ScInGa2O6 (P-3m1) by PBEsol -> CBM effective mass 0.28 m0
cubic NaTaO3 (Pm-3m), at 4 GPa by PBE (remark: doubtful) -> CBM effective mass 0.41 m0